crystal  space group  case  method  E − E(Pm order, 45% unlike pairs) [meV per atom]
ordered WS1.25Se0.75  No. 6  Pm order with 40% unlike pairs  GFN1-xTB (tight binding)  2.031